DFT results

CsBaF3 [Cmcm, orthorhombic] by hybrid DFT (HSE06) => calculated least direct gap 7.96 eV
beta-antimony trioxide by hybrid DFT (HSE06) => calculated least direct gap 2.91 eV, calculated band gap with spin-orbit coupling 2.90 eV [measured: optical gap 3.3 eV (orthorhombic)]
Li2CaBeN2 [R-3m, rhombohedral] by hybrid DFT (HSE06) => calculated least direct gap 3.71 eV
half-Heusler LiAlSn by DFT (PBE) => calculated least direct gap 0.89 eV
Ca2CdSb2 [Pnma] by DFT (PBE) => calculated least direct gap 0.45 eV
CeRhBi [Pnma] by DFT (PBE) => calculated least direct gap 0.20 eV
La2Mn2SiO7 [P-421m, tetragonal] by hybrid DFT (HSE06) => calculated least direct gap 4.00 eV, density 5.10 g/cm³
RbMn3CrO8 [R3m, rhombohedral] by hybrid DFT (HSE06) => calculated least direct gap 2.96 eV
lithium borohydride (LiBH4) [P42/nmc, tetragonal] by hybrid DFT (HSE06) => calculated least direct gap 7.09 eV
Li2Ga2O(BO3)2 [P21/m, monoclinic] by hybrid DFT (HSE06) => calculated least direct gap 5.96 eV, density 3.04 g/cm³
SbICl2 [P-1, triclinic] by r2SCAN+rVV10 => calculated least direct gap 3.06 eV
Be3Se2S [Cmc21, orthorhombic] by HSEsol => calculated least direct gap 4.05 eV, density 3.80 g/cm³, energy above competing phases 13 meV/atom